With HSE06, we obtain for Zn3MgSe3Te [#25] an atomic volume of 25 Å³/atom.